Computed values

CCHCO on Ir(211) / RPBE//rev-vdW-DF2 (remark: the same calculation in rev-vdW-DF2 missed its lab check) / formation energy taking CH4(g), H2O(g) and H2(g) as reference states: 4.26 eV
interstitial Cl in amorphous In-Zn-O with an In/Zn atomic ratio of 1/5, at a site where it rests at charge -1 as a chloride ion, with Cl bonded to Zn at 2.45 Å, Zn at 2.46 Å, Zn at 2.51 Å, In at 2.73 Å, Fermi level at the conduction band minimum, against ½Cl2 / HSE06 (remark: a learned potential made the glass; not checked against measurements; one site in one model) / ΔEf (charge -1): -0.51 eV
CH2C(C)CH2 adsorbed on Mo(111) / rev-vdW-DF2 (remark: this method missed its lab check) / formation energy relative to CH4(g) and H2(g): 2.86 eV
SiN(C(CH3)(NCH3))(CH3) adsorbed on the Ru(10-15) surface / optB88-vdW//rev-vdW-DF2 (remark: the same calculation in rev-vdW-DF2 missed its lab check) / energy of formation from CH4(g), NH3(g), SiH4(g) and H2(g): 0.13 eV
an O vacancy near the interface of amorphous HfO2 on amorphous In2O3, 2.4 Å into the amorphous In2O3 from interface 1, at a site bonded to 4 In, Fermi level at the VBM of amorphous In2O3, against O2 molecules / HISS (remark: one site in one model; not converged with the cell's size; a lower structure may be missing; not checked against measurements) / ΔEf, charge state +2: -3.09 eV
CH2CHCC adsorbed on Al-terminated Al3Ta(110) / RPBE//rev-vdW-DF2 (remark: the same calculation in rev-vdW-DF2 missed its lab check) / formation energy relative to CH4(g) and H2(g): 6.19 eV
CH3CCHCCH2 on Si-terminated NiSi2(111) / RPBE//rev-vdW-DF2 (remark: the same calculation in rev-vdW-DF2 missed its lab check) / formation energy relative to CH4(g) and H2(g): 6.11 eV
CHCHCHCHCH on the Ni/Si-terminated (111) surface of NiSi / RPBE//rev-vdW-DF2 (remark: the same calculation in rev-vdW-DF2 missed its lab check) / formation energy relative to CH4(g) and H2(g): 6.41 eV